Simulation summary

According to rev-vdW-DF2//r2SCAN+rVV10, the etch step (*Ge)GeHF2 + H2O(g) → *GeH + GeHF2(OH)(g) (H2O breaking the last Ge-Ge back bond) on Ge(111), with one H on each top Ge atom (1.25 nm² cell) (remark: not checked against measurements) has an adsorption energy before reaction (negative if bound) of -0.26 eV, a reaction energy (from the separated reactants to the separated products) of 0.36 eV, a reaction energy (from the separated reactants to the adsorbed products, before desorption) of 0.18 eV and a desorption energy of the gaseous product of 0.18 eV.

According to HSE06-D3(BJ)//r2SCAN+rVV10 with a ωB97M-V cluster correction, the etch step (*O)3SiF + H2O(g) → (*O)2SiF(OH) + *OH (H2O breaking the Si-O back bond; biaxially strained by -4%) on hydroxylated (101) face of α-cristobalite (SiO2) bearing 4.9 Q³ silanols per nm² (periodic slab with a lateral area of 1.50 nm²) (remark: not checked against measurements) has an adsorption energy before reaction (negative if bound) of -0.66 eV and a reaction energy (from the separated reactants to the product) of -0.27 eV.

According to ωB97M-V//r2SCAN+rVV10, the reaction O-H* + SiH(NMe2)3 → O-SiH(NMe2)2* + HNMe2 (first ligand exchange) on chlorinated α-Al2O3 (0001) surface with 5.1 terminal Cl and 5.1 bridging OH groups per square nanometre (1.37 nm² slab cell) (remark: not checked against measurements) has an adsorption energy before reaction (negative if bound) of -0.55 eV, a reaction energy (from the separated reactants to the separated products) of 0.73 eV, a reaction energy (from the separated reactants to the separated products, at the best site found) of -0.19 eV, a reaction energy (from the separated reactants to the adsorbed products, before desorption) of 0.25 eV and a desorption energy of the gaseous product of 0.48 eV.

At the rev-vdW-DF2//r2SCAN+rVV10 level, the etch step F2(g) → F (on the site's own Si and its neighbour Si) + F (on the site's own Si), with the surface's Si-Si parted (the first reaction of F2 near the Si-Si back bond of (*Si)(*SiF)SiF2; once the site has reacted with 1 F2) on slab of Si(110) whose top-layer atoms are each capped with one F (periodic slab with a lateral area of 1.25 nm²) (remark: not checked against measurements) shows an adsorption energy before reaction (negative if bound) of -0.12 eV and a reaction energy (from the separated reactants to the product) of -6.69 eV.

According to HSE06-D3(BJ)//r2SCAN+rVV10 with a CCSD(T) cluster correction, the etch step (*N)SiCl3 + Cl2(g) → *NCl + SiCl4(g) (Cl2 breaking the last Si-N back bond; once the site has reacted with 2 HCl) on β-Si3N4(0001) with 6.0 Cl and 6.0 NH per nm² (1.50 nm² cell) (remark: not checked against measurements; includes the strain of a crowded layer) has an adsorption energy before reaction (negative if bound) of -0.23 eV, a reaction energy (from the separated reactants to the separated products) of -0.63 eV, a reaction energy (from the separated reactants to the adsorbed products, before desorption) of -1.05 eV and a desorption energy of the gaseous product of 0.42 eV.

At the HSE06-D3(BJ)//r2SCAN+rVV10 with a ωB97M-V cluster correction level, the etch step H(g) → H (on its neighbour Si), with the surface's Si-Si parted (the first reaction of H• near the Si-Si back bond of (*GeCl)(*Si)2SiCl) on Si0.5Ge0.5(100)-(2×1), with one Cl on each dimer atom (near the site: one Si atom starts bonded to Si at 2.36, Si at 2.36, Si at 2.39, Ge at 2.41 Å, 1.22 nm² cell) (remark: not checked against measurements; one random arrangement of the alloy) shows an adsorption energy before reaction (negative if bound) of -0.01 eV and a reaction energy (from the separated reactants to the product) of -0.96 eV.

At the ωB97M-V//r2SCAN+rVV10 level, the reaction AsH3(g) → AsH2* + H* (dissociative adsorption; AsH2 goes to the Ga atom and H to the As atom) at two bonded surface atoms (bare Ga and bare As) on −3.0% biaxially strained clean GaAs(110) (1.27 nm² slab cell) (remark: not checked against measurements) shows an adsorption energy before reaction (negative if bound) of -0.65 eV, a reaction energy (from the separated reactants to the product) of -0.10 eV and a reaction energy (from the separated reactants to the product, at the best site found) of -0.71 eV.